NH2/NH-terminated a-Si3N4 (4.3 and 4.3 nm⁻², respectively) versus OH-terminated a-SiO2 (4.1 nm⁻²), initial uptake of tricarbonyl(trimethylenemethane)ruthenium after the inhibitor trimethoxy(propyl)silane (100 Pa; a full layer wherever it stays), p_precursor = 10 Pa | transition-state theory on optB88-vdW//r2SCAN+rVV10 (no better than guessing on published processes) (remark: r2SCAN+rVV10 missed its lab check on sticking probabilities; first steps on ideal surfaces, not a film's selectivity; one patch of a glass that a learned potential made; the limits are for a further step that takes 1 s or no time; the reference surface relaxed to a lower form; the slab has a lower form; this approach missed its lab check on selectivity) | lower end of the estimated range of log10 of the Si3N4 versus SiO2 uptake-rate ratio at 150 °C -7.1 | lower end of the estimated range of log10 of the Si3N4 versus SiO2 uptake-rate ratio at 250 °C 4.3 | lower end of the estimated range of log10 of the Si3N4 versus SiO2 uptake-rate ratio at 350 °C 3.9 | upper limit of the common logarithm of the ratio of the uptake rate on Si3N4 to that on SiO2 at 150 °C -2.3 | upper limit of the common logarithm of the ratio of the uptake rate on Si3N4 to that on SiO2 at 250 °C 9.7 | upper limit of the common logarithm of the ratio of the uptake rate on Si3N4 to that on SiO2 at 350 °C 8.3